Simulation summary

At the r2SCAN meta-GGA level, an oxygen interstitial (O_i) in Y5Gd3O12 [P1] shows a binding energy of one added O atom of -0.68 eV, a volume that one added O atom takes up of 7.3 Å³ and a change of the cell's net moment with one O atom added of 0.00 μB.
According to r2SCAN meta-GGA, the oxygen interstitial (O_i) in ordered Zr0.5Ti1.5Ge [I4mm] (remark: in a cell of 24 atoms) has a binding energy of one added O atom of 4.72 eV and a volume that one added O atom takes up of 4.1 Å³.
According to r2SCAN meta-GGA, interstitial O in Nb3B2 [P4/mbm] has a binding energy of one added O atom of 1.57 eV, a volume that one added O atom takes up of 7.1 Å³ and a change of the cell's net moment with one O atom added of 0.00 μB.
According to r2SCAN meta-GGA, the oxygen interstitial (O_i) in Ti5P3 [Pnma] has a binding energy of one added O atom of 3.29 eV, a volume that one added O atom takes up of 10.9 Å³ and a change of the cell's net moment with one O atom added of 0.00 μB.